Computed values

## VPbO$_3$ (space group P4mm, #99), spin-paired calculation
DFT-r2SCAN results
theoretical electronic band gap: 0.00 eV

## Pt$_4$SSe$_4$Te$_3$ (space group Pm, #6), [010]–[001] shear strain: +3.6%
DFT (LDA) results
theoretical electronic band gap: 0.00 eV